DFT results

crystal  space group  functional  remark  mixing energy relative to CsFe2P2 and CsFe2Sb2 in the I4/mmm structure [meV per atom]
CsFe2SbP  Cmcm  TM  doubtful: it includes the strain energy of another functional's geometry  85.22